Computed values

Task: estimate the hybrid DFT (HSE06) result for a neutral Cs vacancy in CsFe2S3 [C2/m] (24-atom cell) (remark: doubtful).
Answer: max. atomic spin moment ms 3.113 Bohr magnetons

Q: What does DFT (r2SCAN) give for BaInPt2 [P63/mmc, #194] (remark: doubtful)?
A: The N(E) within ~0.2 eV of EF is 0.373 states/eV per atom.

Q: What does GW (G₀W₀@r²SCAN) give for In3GaAl2As5P [Cm]?
A: The calculated VBM–CBM gap is 1.52 eV.

Q: What does DFT (r2SCAN) give for the (100) surface of Ga2OY4 [I4/mmm, #139] (4.5 Å film) (remark: doubtful: the cells may differ in a second way, such as a distortion that only some of them made, so their differences needn't come from the stated change)?
A: The surface energy per unit area is 1.06 J/m2.

Task: estimate the DFT (r2SCAN) result for Co on the Ag site (Co_{Ag}) in chalcopyrite AgInTe2 (1 in 8).
Answer: unit-cell edge length a 6.487 Å, unit-cell edge length c 12.81 Å, average bond length at the dopant site (4 nearest neighbors) 2.588 Å and volumetric strain based on volume per atom -1.197 %

Task: estimate the r²SCAN+D3(BJ) result for neutral antisite Al on the Ti sublattice (Al_{Ti}) (next to 1 Ag, 5 Al, 6 Cu and 4 Ti) in AgAl4Cu3Ti4 [Amm2, #38] (36-atom cell).
Answer: N(E) within ~0.4 eV of EF 0.540 states/eV per atom, spin polarisation near the Fermi level -1.03 % and max. atomic spin moment ms 1.162 Bohr magnetons

Task: estimate the AM05 result for CaMg4Sn3 [P4/mmm, #123] (remark: doubtful: it includes the strain energy of another functional's geometry).
Answer: formation energy -0.25 eV per atom

Q: What does DFT (PBEsol) give for AlGaN12Sc8Y2 [Cm, #8] (remark: doubtful: it relaxed to a cell whose proportions differ from the given one's by over 8%)?
A: The formation energy is -1.75 eV per atom.